First-principles data

A (111) film of Pd2Ni6N (about 8 Å thick (on the ordered crystal's own axes), with V for the outermost Ni) was studied in DFT (LDA), where its electron work function equals 4.90 eV.
Within DFT-r2SCAN, TiIrCoGe(100) (space group I-4m2, No. 119) (3.8 Å thick film) is found to have an electron work function of 3.60 eV.